Computed values

When Cs3In3As2 in R-3m is calculated with SCAN, the DOS near E_F (about ±0.2 eV) is 1.134 states/eV per atom.

We ran DFT (PBEsol) on HgGeH6 in Fm-3m and found that its DOS near E_F (about ±0.2 eV) is 0.125 states/eV per atom.

When RbCs2AsF6 in #225 (ε_biax = -2.4% in the (110) plane) is calculated with HSE06 hybrid DFT, the volumetric mass density is 4.290 g/cm³, the average nearest-neighbor distance ⟨d_NN⟩ is 2.347 Å, the shortest Rb nearest-neighbour distance is 2.607 Å, the longest Rb bond length in the first coordination shell is 2.695 Å and the (110) out-of-plane strain is 2.432 %.

We ran DFT (PBEsol) on CsSe3 in #2 (uniaxial strain ∥ [001]: +0.8%) and found that its m_h* (harmonic average over directions) is 1.772 m_e.

When Y2S2Te in #139 is calculated with MACE-MPA-0 (machine-learned potential), the E_f is -1.59 eV per atom.

When AuRhTa12Sb2 in #25 ((001)-plane biaxial strain: +1.6%, cell clamped out of plane) is calculated with r2SCAN+SOC, the DOS near E_F (about ±0.4 eV) is 0.758 states/eV per atom, the E_strain is 14.02 meV per atom and the ⟨σ_∥⟩ (tension positive) is 7.563 GPa.

When CdAg2SiS2Se2 in #5 (ε_biax = +0.8% in the (001) plane) is calculated with HSE06 hybrid DFT, the calculated smallest direct gap is 1.905 eV and the median photon energy hν for optical transitions is 6.510 eV.

When rocksalt PbTe is calculated with DFT (PBEsol), the arithmetic mean of the Voigt and Reuss shear moduli is 27.27 GPa, the E_Hill is 68.04 GPa, the energy relative to the NiAs-type phase is -41.05 meV per atom, the ν_H is 0.247, the v_L (polycrystal) is 3.127 km s⁻¹ and the shear sound speed (polycrystalline) is 1.811 km s⁻¹. Experimentally, it has a shear modulus of 21.1 GPa (300 K, from measured sound speeds, ultrasonic pulse-echo), a Young's modulus of 56.9 GPa, a Poisson's ratio of 0.26, a longitudinal speed of sound of 2.9 km/s (NaCl type) and a transverse speed of sound of 1600 m/s (NaCl type).

When RuSr2LiO6 in #87 is calculated with DFT (PBEsol), the magnetization M is 0.03 μB/atom.

When SnSr4BaS6 in #12 is calculated with PET-MAD-S 1.6 (machine-learned potential), the E_f is -2.13 eV per atom.

When GaCuAgY in #216 is calculated with HSE06 hybrid DFT, the DOS near E_F (about ±0.2 eV) is 0.229 states/eV per atom and the Fermi velocity averaged over the Fermi surface is 9.384 10⁵ m/s.

When NbLaMg2O6 in #12 is calculated with MACE-MPA-0 (machine-learned potential), the arithmetic mean of the Voigt and Reuss shear moduli is 41.35 GPa, the E_Hill is 111.2 GPa, the ν_H is 0.344, the v_L (polycrystal) is 6.222 km s⁻¹, the shear sound speed (polycrystalline) is 3.032 km s⁻¹ and the Debye temperature (elastic) is 421.8 K.

When Pb3SnSTe3 in #156 is calculated with DFT (PBEsol), the calculated band gap E_g is 0.55 eV.

When Bi2Rb6SC4O16 in #203 is calculated with MACE-MPA-0 (machine-learned potential), the lowest Γ-point phonon frequency excluding acoustic modes (imaginary reported as negative) is -50.99 cm-1.

When Cd2Ag3AsO6 in #12 is calculated with DFT-LDA, the DOS near E_F (about ±0.4 eV) is 0.179 states/eV per atom.

We ran GW (G0W0@PBEsol) on Ba3SnF2 in Cmcm (at 1 GPa) and found that its calculated band gap E_g is 1.30 eV.

When COTe in #160 (pressurized to 2 GPa) is calculated with PET-OMat-S+D3(BJ) (machine-learned potential), the lowest Γ-point phonon frequency excluding acoustic modes (imaginary reported as negative) is 142.7 cm-1.

We ran r2SCAN meta-GGA on In2Fe5Cr in #139 (remark: doubtful) and found that its DOS near E_F (about ±0.2 eV) is 0.657 states/eV per atom, its spin polarization near E_F is -39.82 %, its elastic stiffness coefficient c11 is 105.4 GPa, its elastic stiffness coefficient c12 is -91.73 GPa, its elastic stiffness coefficient c13 is -30.73 GPa and its elastic stiffness coefficient c33 is 62.60 GPa.

We ran AM05 on Al7N2P5 in #119 and found that its m_h* (harmonic average over directions) is 0.370 m_e.

When Sr4Li4As3P in #6 (pressurized to 1 GPa) is calculated with PET-OMat-S (machine-learned potential), the cell volume per atom is 22.5 Å^3/atom.

When Cd8NbTi in #83 is calculated with DFT (PBEsol), the calculated band gap E_g is 0.00 eV.

When Ru2Cr in #12 is calculated with BLYP, the DOS near E_F (about ±0.2 eV) is 1.048 states/eV per atom.

We ran DFT (PBEsol) on ZrHfO4 in #88 (ε_biax = +1% in the (001) plane) and found that its E_strain is 3.684 meV per atom and its ⟨σ_∥⟩ (tension positive) is 5.723 GPa.

We ran LAK on CoNiScGe in #216 (pressurized to 15 GPa) and found that its DOS near E_F (about ±0.2 eV) is 0.871 states/eV per atom and its Fermi velocity averaged over the Fermi surface is 2.770 10⁵ m/s.

When SnHfZrTe6 in #156 is calculated with DFT-LDA, the E_f is -0.59 eV per atom.

We ran r2SCAN meta-GGA on VRbS2O8 in #12 and found that its E_f is -1.96 eV per atom.

When PtMn5 in #12 is calculated with PET-OMat-S (machine-learned potential), the K_0 is 122 GPa.

We ran optB88-vdW+SOC on Co5Ir in #189 (strained +3.6% in shear between [1-100] and [0001]) and found that its magnetization M is 1.24 μB/atom.

When ScCuBe2Te4 in #121 is calculated with DFT (PBEsol), the lowest Γ-point phonon frequency excluding acoustic modes (imaginary reported as negative) is 60.22 cm-1, the orientationally averaged electronic relative permittivity ε_r,∞ is 9.525 and the static refractive index n(0) averaged over directions is 3.086.

When Ni3Co3FeMn in #66 is calculated with MEAM (force field), the arithmetic mean of the Voigt and Reuss shear moduli is 81.51 GPa, the E_Hill is 215.1 GPa, the highest Γ-point phonon frequency of the simulation cell is 301.9 cm-1, the energy relative to the C2/m ordering is -3.711 meV per atom, the ν_H is 0.320 and the v_L (polycrystal) is 5.996 km s⁻¹.

When MgZn2HgTe4 in I-4 is calculated with HSE12s, the calculated band gap E_g is 1.78 eV.

When MnLaSiN in #129 (magnetic ordering: ferromagnetic) is calculated with HSE12, the calculated band gap E_g is 0.00 eV.